1. AuAgSe₂ in P2₁/c: r2SCAN imaginary dielectric function ε2 (interband only) at 0.5 eV 6.2, imaginary dielectric function ε2 (interband only) at 0.75 eV 9.4, imaginary dielectric function ε2 (interband only) at 1 eV 34, imaginary dielectric function ε2 (interband only) at 1.25 eV 25, imaginary dielectric function ε2 (interband only) at 1.5 eV 14, imaginary dielectric function ε2 (interband only) at 2 eV 12
2. Fe₃CrB₂ in Fmm2: r2SCAN EFG tensor eigenvalue Vzz for Cr -3.56 ×10²¹ V/m², (Vxx − Vyy)/Vzz at the Cr site 0.44, absolute value of the nuclear quadrupole coupling constant of chromium 12.9 MHz, highest nuclear quadrupole resonance frequency of chromium 6.66 MHz, EFG tensor eigenvalue Vzz for B 1.08 ×10²¹ V/m², (Vxx − Vyy)/Vzz at the B site 0.41
3. Li2MgH4 in Pbam: r2SCAN absolute value of the nuclear quadrupole coupling constant of magnesium 3.61 MHz, highest nuclear quadrupole resonance frequency of magnesium 1.06 MHz
4. RuLuCa₂O₆ in P2₁/c: r2SCAN average Bader charge of Ca 1.60 e, average Bader charge of Lu 2.17 e, average Bader charge of Ru 2.15 e, average Bader charge of O -1.25 e
5. Cu₂BaO₂ in I4₁/amd: r2SCAN shifted to the HSE06 gap calculated excess of the optical onset over the energy gap 0.17 eV, optical absorption edge at 10 μm⁻¹ (direct transitions only) 3.67 eV, direct contribution to the absorption coefficient at 589 nm 0.00 per μm, ideal PCE at 0.5 μm absorber thickness (direct transitions only) 7.2 %
6. CdNa₂Rb₂P₂ in R3̄m: r2SCAN+rVV10 electron DOS effective mass 0.27 m_e, effective conduction band density of states (300 K) 3.6e+18 per cm³, splitting between the lowest and second-lowest conduction bands 2.09 eV, hole effective mass mp* 2.4 m_e, valence-band density-of-states effective mass 10 m_e, Nv at room temperature 8e+20 per cm³
7. Cu₃Fe₄CmO₁₂ in Im3̄: r2SCAN+U energy offset ΔE to the next same-spin valence band 0.00 eV
8. MgSiTeO₆ in P3̄1c: r2SCAN Bader volume averaged over Mg sites 5.0 Å^3, Bader volume averaged over Si sites 2.5 Å^3, Bader volume averaged over Te sites 8.3 Å^3, Bader volume averaged over O sites 12.7 Å^3
9. Rh₂LaAsP in P4/nmm: r2SCAN real dielectric function ε1(633 nm) -0.79, imaginary part of the dielectric function at 633 nm 17
10. InYTe₃ in Ama2: r2SCAN + SOC electronic band gap at the r2SCAN+SOC level 0.88 eV
11. Al₃Ga₄Ag in C2/m: r2SCAN aluminum 3p occupation number per atom 2.0, normalized first moment of the occupied Al 3p projected density of states about EF -4.46 eV
12. Ag₄MgLa₃ in P4/mmm: r2SCAN ΔHf -0.22 eV/atom